First-principles data

Q: What does MVS give for Ir4V2Ti2ScY (C222, orthorhombic) (-1.5% (001) biaxial strain)?
A: The N(E) within ~0.2 eV of EF is 0.656 states/eV per atom.

Q: What does PBEsol give for wurtzite-stannite CdCu2SiS4 (under 2.5 GPa)?
A: The E_onset (α = 10 μm⁻¹) is 2.747 eV, the 589 nm reflectivity is 27.43 %, the index of refraction at 589 nm is 3.193, the absorption index k at 589 nm is 0.138, the index of refraction at 193 nm is 2.316 and the absorption index k at 193 nm is 1.699.

Q: What does r2SCAN give for PtIrNiSi3 (Pm)?
A: The formation enthalpy is -0.54 eV per atom.

Task: estimate the HSE06 result for InFeY (C2/m, monoclinic) (under 2 GPa) (remark: doubtful: it relaxed to a cell whose proportions differ from the given one's by over 8%).
Answer: N(E) within ~0.2 eV of EF 0.412 states/eV per atom, near-EF spin polarization 2.98 % and maximum spin magnetic moment on a single atom 2.903 μB